[rev-vdW-DF2] CH₃C(CH)O(ads) → CH₃CO(ads) + CH(ads) on Ir(211): C-C distance in the transition state (breaking bond) = 1.78 Å, magnitude of the transition state's imaginary frequency (rigid slab) = 512 cm-1, net Bader charge on the adsorbate in the transition state = -0.56 e, zero-point correction to the forward barrier = -0.09 eV
[rev-vdW-DF2] CCCH(O)O(ads) → HCOO(ads) + C2(ads) on Mo(321): C-C distance in the transition state (breaking bond) = 2.00 Å, magnitude of the transition state's imaginary frequency (rigid slab) = 262 cm-1, net Bader charge on the adsorbate in the transition state = -2.56 e, zero-point correction to the forward barrier = -0.05 eV
[rev-vdW-DF2] CHC(C)C(CH₃)CO(ads) → CCC(CH₃)CO(ads) + CH(ads) on Ru(101̄5): C-C distance in the transition state (breaking bond) = 1.80 Å, magnitude of the transition state's imaginary frequency (rigid slab) = 417 cm-1, net Bader charge on the adsorbate in the transition state = -1.53 e, zero-point correction to the forward barrier = -0.11 eV
[rev-vdW-DF2] reaction (Cp)* → CHCHCHCHCH* on Rh(111) precovered with 9.9 O per nm², surface cell area 1.01 nm² (remark: the layer rearranges into a higher form than its reference, and a lower one may exist; the search may have missed a lower arrangement of the layer): C-C distance in the transition state (breaking bond) = 1.96 Å, magnitude of the transition state's imaginary frequency (rigid slab) = 510 cm-1, net Bader charge on the adsorbate in the transition state = 0.00 e, zero-point correction to the forward barrier = -0.10 eV
[rev-vdW-DF2] the reaction C2H4* → 2 CH2* on Co(0001): C-C distance in the transition state (breaking bond) = 2.03 Å, magnitude of the transition state's imaginary frequency (rigid slab) = 464 cm-1, net Bader charge on the adsorbate in the transition state = -0.72 e, zero-point correction to the forward barrier = -0.13 eV